With r2SCAN, we obtain for ordered Cs₀.₅Rb₀.₅Br (P3̄m1, trigonal) ((2,2) superlattice) a low-frequency dielectric constant of 5. Calculations on ordered Cs₁.₅Rb₀.₅Te (P4̄m2, tetragonal) (P = 0.5 GPa) with r2SCAN+D3(BJ)-ATM yield a low-frequency dielectric constant of 5. With r2SCAN, we obtain for K₂RbBiF₆ (R3, rhombohedral) (biaxially strained by +3% in the (112̄0) plane) a low-frequency dielectric constant of 6. With r2SCAN, we obtain for LiIn2NbO6 (R3) a low-frequency dielectric constant of 16. With PBEsol, we obtain for K₂HfBr₆ (C2/m, monoclinic) (in the unit cell of Tl₂HfBr₆) a low-frequency dielectric constant of 9. Calculations on CsYHgF₆ (P312, trigonal) with r2SCAN yield a low-frequency dielectric constant of 7. Calculations on LuTaN₂O (Ima2, orthorhombic) (in the unit cell of LaTaN₂O) with r2SCAN yield a low-frequency dielectric constant of 114. With PBEsol, we obtain for SrTiF₆ (R3̄m, rhombohedral) (biaxially strained by -1.5% in the (0001) plane) a low-frequency dielectric constant of 20. With PBEsol, we obtain for ScTaN₂O (Pmc2₁, orthorhombic) a low-frequency dielectric constant of 33. With PBEsol, we obtain for LiCd₂InTe₄ (I4̄2m, tetragonal) (remark: doubtful) a low-frequency dielectric constant of 11. Calculations on Sr₃CaCl₄Br₄ (Cm, monoclinic) with PBEsol yield a low-frequency dielectric constant of 6. With PBEsol, we obtain for BeOsSi (I4mm) a low-frequency dielectric constant of 33.